First-principles data

## MoIr2 (#63)
DFT-PBEsol results
near-Fermi-level density of states (DOS, window half-width ≈ 0.2 eV): 0.649 states/eV per atom

## NbRh3 (#221), (110)-plane biaxial strain: +3%, cell clamped out of plane
HSE12 results
near-Fermi-level density of states (DOS, window half-width ≈ 0.2 eV): 0.331 states/eV per atom
mean Fermi velocity ⟨vF⟩: 7.139 10⁵ m/s
strain-induced change in total energy: 51.84 meV/atom
mean in-plane normal stress in the tension-positive convention: 18.12 GPa

## Pt6CuSb (#225)
SG4 results
remark: doubtful: the average over energy may be far from the value at the Fermi level itself, and can even change the other way
near-Fermi-level density of states (DOS, window half-width ≈ 0.2 eV): 0.725 states/eV per atom

## Ru2CuAl3 (#65), external pressure of 2.5 GPa
r²SCAN+SOC results
near-Fermi-level density of states (DOS, window half-width ≈ 0.2 eV): 0.293 states/eV per atom

## ordered In0.5Al0.5Au (#123)
DFT-HSE06 results
near-Fermi-level density of states (DOS, window half-width ≈ 0.2 eV): 0.302 states/eV per atom
mean Fermi velocity ⟨vF⟩: 12.75 10⁵ m/s

## MgAg2SnSe4 (#111), -3% uniaxial strain parallel to [001]
DFT-PBEsol results
near-Fermi-level density of states (DOS, window half-width ≈ 0.2 eV): 0.089 states/eV per atom
strain-induced change in total energy: 1.727 meV/atom
uniaxial stress (tension positive): -0.661 GPa

## NbZrCN (#160)
DFT (LDA) results
near-Fermi-level density of states (DOS, window half-width ≈ 0.2 eV): 0.327 states/eV per atom
mean Fermi velocity ⟨vF⟩: 6.777 10⁵ m/s

## Y3LuCo4 (#8), external pressure of 2.5 GPa
r²SCAN+SOC results
near-Fermi-level density of states (DOS, window half-width ≈ 0.2 eV): 0.886 states/eV per atom

## Cu3SbS4 (#215), +1.2% uniaxial strain parallel to [111]
DFT-PBEsol results
near-Fermi-level density of states (DOS, window half-width ≈ 0.2 eV): 0.292 states/eV per atom
strain-induced change in total energy: 0.740 meV/atom
uniaxial stress (tension positive): 1.041 GPa

## ZnGeAs2 (#115)
DFT-r2SCAN results
near-Fermi-level density of states (DOS, window half-width ≈ 0.2 eV): 0.034 states/eV per atom
ΔE (vs. I-42d phase): 27.21 meV/atom

## ordered W0.25Mo0.75 (#65)
DFT-HSE06 results
near-Fermi-level density of states (DOS, window half-width ≈ 0.2 eV): 0.437 states/eV per atom
mean Fermi velocity ⟨vF⟩: 7.786 10⁵ m/s

## LaCuSi (P63/mmc), -3% uniaxial strain along [11-20]
DFT-PBEsol results
near-Fermi-level density of states (DOS, window half-width ≈ 0.2 eV): 0.714 states/eV per atom
strain-induced change in total energy: 7.615 meV/atom
uniaxial stress (tension positive): -3.029 GPa

## RhSn2 (Fm-3m)
DFT-PBEsol results
near-Fermi-level density of states (DOS, window half-width ≈ 0.2 eV): 0.388 states/eV per atom
mean Fermi velocity ⟨vF⟩: 8.367 10⁵ m/s
modulus of rigidity (Hill average): 33.54 GPa
Young's modulus E in the Hill approximation: 91.65 GPa
elastic stiffness constant C11: 163.4 GPa
elastic stiffness constant C12: 89.79 GPa

## Y2ScAg3 (P4/mmm)
BEEF-vdW results
near-Fermi-level density of states (DOS, window half-width ≈ 0.2 eV): 0.755 states/eV per atom

## Mn3Mo (#71)
WC results
near-Fermi-level density of states (DOS, window half-width ≈ 0.2 eV): 1.246 states/eV per atom
mean Fermi velocity ⟨vF⟩: 2.588 10⁵ m/s
spin polarization near EF: 46.74 %
highest spin moment of any atom: 1.587 Bohr magnetons

## TiIrRhCu (#216)
rMS-RPBEl results
near-Fermi-level density of states (DOS, window half-width ≈ 0.2 eV): 1.114 states/eV per atom
mean Fermi velocity ⟨vF⟩: 2.501 10⁵ m/s